Computed values

Task: estimate the HSE06 on r2SCAN geometries result for an O atom (bonded to 1 Ga and 3 Zn; 3.75 Å from the defect) at interstitial H (charge -1; as a hydroxyl; nearest metals Zn at 2.4 Å, Ga at 2.4 Å, Zn at 2.4 Å, Zn at 2.6 Å and Ga at 3.2 Å) in amorphous Ga-Zn mixed oxide with a molar Ga-to-Zn ratio of 1:1 (remark: such values missed their lab check; a learned potential made the glass; metals trap two of the electrons; includes a lasting rearrangement of the glass; the sign means little, as η is near 1).
Answer: oxygen-17 quadrupolar coupling C_Q 1.80 MHz

Q: What does DFT (r2SCAN) give for P migration by the interstitial mechanism in TiAlN2 [I41/amd] (at rest P takes a site of N and pushes that atom out, at the highest saddle for diffusion within the (001) plane, P next to 2 N and 1 Al, host Al displaced off the lattice sites)?
A: The lower vibrational energy ħω of P perpendicular to the migration path (host atoms fixed) is 59 meV and the vibrational quantum of P for the higher of two modes orthogonal to the reaction coordinate (rigid host) is 75 meV.